First-principles data

[PET-OMat-S (machine-learned potential)] Nb4HfN5 [C2/m]: lowest optical phonon at the zone centre (negative if imaginary) = 88.14 cm⁻¹
[HSE06+D3(BJ)] C5H8NO3PS [P21/c]: lowest optical phonon at the zone centre (negative if imaginary) = 48.39 cm⁻¹
[SevenNet-0 (machine-learned potential)] Al2PdCaGe [I4mm]: lowest optical phonon at the zone centre (negative if imaginary) = 75.21 cm⁻¹
[HSE] TiCo2Si2 [I4/mmm]: lowest optical phonon at the zone centre (negative if imaginary) = 171.5 cm⁻¹
[PET-MAD-S 1.6 (machine-learned potential)] PbGa4Zn3Sr2 [P-4m2]: lowest optical phonon at the zone centre (negative if imaginary) = 19.04 cm⁻¹
[GGA-PBEsol] AlPdSr [P-62m]: lowest optical phonon at the zone centre (negative if imaginary) = 60.26 cm⁻¹
[GGA-PBEsol] GeSiO4 [Cmmm]: lowest optical phonon at the zone centre (negative if imaginary) = 179.0 cm⁻¹, mean electronic relative permittivity = 3.928, long-wavelength refractive index (mean over directions) = 1.982
[HSE] SrCo2SiGe [I4mm] (remark: doubtful: a missing or small moment may come from starting with too little spin, or none): lowest optical phonon at the zone centre (negative if imaginary) = 146.7 cm⁻¹
[PET-OMAD-S+D3(BJ) (machine-learned potential)] C6H10N22O4 [P-1]: lowest optical phonon at the zone centre (negative if imaginary) = 52.43 cm⁻¹
[PET-OMat-S+D3(BJ) (machine-learned potential)] C20H18F2N2O4 [P-1]: lowest optical phonon at the zone centre (negative if imaginary) = 33.50 cm⁻¹
[GGA-PBEsol] Ni5VAs [P4/mmm]: lowest optical phonon at the zone centre (negative if imaginary) = 151.0 cm⁻¹
[PET-MAD-S 1.6 (machine-learned potential)] Pb2AgLiTe2F2 [P-4m2]: lowest optical phonon at the zone centre (negative if imaginary) = 12.19 cm⁻¹